DFT results

TiAs₂O₆H₂ in P3̄, no. 147, constrained to the TiAs₂O₆F₂ lattice by G0W0+BSE -> lowest direct exciton binding energy 1.465 eV, first bright exciton energy E_X 4.188 eV, BSE refractive index at 589 nm 1.977
Y₂VAsO₈ in I4̄m2, no. 119 by G0W0+BSE -> lowest direct exciton binding energy 1.703 eV, first bright exciton energy E_X 4.660 eV, BSE refractive index at 589 nm 1.924